First-principles data

According to PBEsol, the (111) surface of MoV [Fd-3m] (10.5 Å film) has a WF of 3.9 eV. At the r²SCAN level, WTiO4 [P21212] shows a calculated band gap Eg of 0.0 eV. According to PBEsol, Mo on the Co site in cubic Laves phase Co2Ta (1 in 16) (remark: doubtful: two programs disagree under PBEsol) has a total spin moment per cell of 0.377 μ_B. According to r²SCAN+SOC, FeMnTa2 [Fm-3m] has a net spin moment of 0.3 μB/atom. According to SevenNet-0 (machine-learned potential), Cs4IrS3O [P1] (remark: not the ground state) has a transverse acoustic velocity vT in polycrystalline form of 1.159 km s⁻¹ and a ΘD (elastic) of 118.9 K. According to r²SCAN, the (100) surface of TlLi2AsS4 [I-42m] (16.5 Å film) has a calculated minimum direct band gap of 1.797 eV. At the PBEsol level, a (001) film of Ga6Ir4Y (about 9 Å thick (on the ordered crystal's own axes), with Al for the outermost Ga) shows a calculated band gap Eg of 0.0 eV. At the SevenNet-0 (machine-learned potential) level, F substituting for O (next to 2 Al and 1 As) in AlAsO4 [Cmmm] (1 in 32) shows an energy of substitution of -0.8 eV. According to rev-vdW-DF2, ThCs2Cl6 [P-3m1] has a calculated max. energy gap near EF of 4.688 eV and a calculated energy gap between occupied and unoccupied states of 4.688 eV. According to PBEsol+DMFT, In3Pt12Fe [P4/mmm] has a largest lasting magnetic moment of any d shell in the paramagnetic regime of 2.928 μ_B and a maximum equal-time d-shell moment of 3.059 μ_B. At the PBEsol level, a neutral Ge monovacancy in AlTi4GeC2 [P-6m2] (32-atom cell, from the pure elements) shows a formation enthalpy of 2.5 eV. According to PBEsol, FeCoScGe2 [I-4m2] has a single-crystal elastic constant C33 of 250.2 GPa, a single-crystal elastic constant C44 of 65.67 GPa, a Poisson's ratio (Hill) of 0.307, a longitudinal sound speed in the polycrystalline material of 5.866 km s⁻¹, a transverse acoustic velocity vT in polycrystalline form of 3.095 km s⁻¹ and a ΘD (elastic) of 422.8 K.